With r²SCAN+rVV10//rev-vdW-DF2, we obtain for Br atom transfer from adsorbed SiHBr3 to the Si-terminated (112) surface of tetragonal MoSi2, leaving SiHBr2* (remark: not checked against measurements) a reaction energy (each species adsorbed separately) of -1.55 eV.
Calculations on splitting of chemisorbed CH2CC into adsorbed CHCC and a hydrogen adatom on Al-terminated Al3Ta(110) with rev-vdW-DF2 yield a C-H distance in the transition state (breaking bond) of 1.66 Å, a magnitude of the transition state's imaginary frequency (rigid slab) of 1071 cm-1, a net Bader charge on the adsorbate in the transition state of -3.04 e and a zero-point correction to the forward barrier of -0.15 eV.
With r²SCAN, we obtain for a Ga atom (neighbours O at 1.84, 1.87, 1.88 and 1.92 Å; nearest metal Ga at 2.82 Å; 2.29 Å from the defect) at an O vacancy (charge +2; the missing O was bonded to 1 Ga and 3 Zn; nearest metals Ga at 2.3 Å, Zn at 2.6 Å, Zn at 3.1 Å, Zn at 3.5 Å and Ga at 3.6 Å) in underdense amorphous InGaZnO4 of density 5.53 g/cm³ (remark: such values missed their lab check; a learned potential made the glass) a quadrupole coupling C_Q of ⁷¹Ga of 33.7 MHz and a field-gradient asymmetry η of 0.35.
Calculations on the Mo_{C} defect in 3C-SiC (charge state +2, off-center Mo, free-carrier scattering neglected, defect concentration 1×10²⁰ cm⁻³) with r²SCAN + T-matrix and Boltzmann transport (remark: this method missed its lab check on dopants that give free carriers; the defect's scattering is probably a little low; may not be converged in the phonon mesh) yield a lattice thermal conductivity at 300 K (free paths limited by boundaries to 20 nm) of 25.9 W/(m K), a lattice thermal conductivity at 300 K (free paths limited by boundaries to 100 nm) of 48.4 W/(m K) and a lattice thermal conductivity at 300 K (free paths limited by boundaries to 1000 nm) of 70.3 W/(m K).